First-principles data

According to optB88-vdW, substitutional bismuth on the germanium site in Ge3N4 (space group I-43d, cubic) (with 16.7% bismuth) (remark: doubtful) has a total spin magnetic moment of the cell of 0.323 μ_B and a highest spin magnetic moment among all atomic sites of 0.049 μ_B.